DFT results

[DFT-r2SCAN] Li3AmP2 in P-3m1: 400–700 nm absorption cross section per volume of a sphere in water in the small-particle limit = 10 μm²/μm³, 700–1350 nm absorption cross section per volume of a sphere in water in the small-particle limit = 11 μm²/μm³
[DFT-r2SCAN] Sr₂PtGe in P2₁/m, monoclinic: 400–700 nm absorption cross section per volume of a sphere in water in the small-particle limit = 20 μm²/μm³, 700–1350 nm absorption cross section per volume of a sphere in water in the small-particle limit = 5.8 μm²/μm³
[DFT-r2SCAN] LaPt4In6 in I-42m: 400–700 nm absorption cross section per volume of a sphere in water in the small-particle limit = 11 μm²/μm³, 700–1350 nm absorption cross section per volume of a sphere in water in the small-particle limit = 3.2 μm²/μm³
[DFT-r2SCAN] Tb2Mg3Ni2 in Cmmm: 400–700 nm absorption cross section per volume of a sphere in water in the small-particle limit = 19 μm²/μm³, 700–1350 nm absorption cross section per volume of a sphere in water in the small-particle limit = 3.9 μm²/μm³
[DFT-r2SCAN] Ba3Ga2Si4 in C2/m: 400–700 nm absorption cross section per volume of a sphere in water in the small-particle limit = 14 μm²/μm³, 700–1350 nm absorption cross section per volume of a sphere in water in the small-particle limit = 11 μm²/μm³
[DFT-r2SCAN] Sc₃Ga in Immm, orthorhombic: 400–700 nm absorption cross section per volume of a sphere in water in the small-particle limit = 18 μm²/μm³, 700–1350 nm absorption cross section per volume of a sphere in water in the small-particle limit = 6.3 μm²/μm³
[DFT-r2SCAN] lithium superoxide (LiO₂) in Immm, orthorhombic: 400–700 nm absorption cross section per volume of a sphere in water in the small-particle limit = 25 μm²/μm³, 700–1350 nm absorption cross section per volume of a sphere in water in the small-particle limit = 16 μm²/μm³
[r2SCAN+rVV10] La₅S₇ in C2/m, monoclinic: 400–700 nm absorption cross section per volume of a sphere in water in the small-particle limit = 1.8 μm²/μm³, 700–1350 nm absorption cross section per volume of a sphere in water in the small-particle limit = 5.2 μm²/μm³
[DFT-r2SCAN] La₃Mg₂Pt₃In in Amm2, orthorhombic: 400–700 nm absorption cross section per volume of a sphere in water in the small-particle limit = 22 μm²/μm³, 700–1350 nm absorption cross section per volume of a sphere in water in the small-particle limit = 6.6 μm²/μm³
[DFT-r2SCAN] GdPt₂Sn in P6₃/mmc, hexagonal: 400–700 nm absorption cross section per volume of a sphere in water in the small-particle limit = 20 μm²/μm³, 700–1350 nm absorption cross section per volume of a sphere in water in the small-particle limit = 6.7 μm²/μm³
[DFT-r2SCAN] Sc8PTe3S3 in R-3m: 400–700 nm absorption cross section per volume of a sphere in water in the small-particle limit = 22 μm²/μm³, 700–1350 nm absorption cross section per volume of a sphere in water in the small-particle limit = 9.9 μm²/μm³
[DFT-r2SCAN] Sr2AlRhO6 in Fm-3m: 400–700 nm absorption cross section per volume of a sphere in water in the small-particle limit = 9.0 μm²/μm³, 700–1350 nm absorption cross section per volume of a sphere in water in the small-particle limit = 19 μm²/μm³